At the harmonic transition-state theory on RPBE//rev-vdW-DF2 level, decomposition of adsorbed CHCHCCHCHC to adsorbed CCHCHC and adsorbed C$_{2}$H$_{2}$ on the Co(0001) surface shows a log10 of the forward rate constant in s⁻¹ (200 °C) of 4.1, a log10 of the forward rate constant in s⁻¹ (300 °C) of 5.6, a log10 of the forward rate constant in s⁻¹ (400 °C) of 6.8 and a log10 of the backward rate constant in s⁻¹ (300 °C, per site at unit coverages) of 2.8.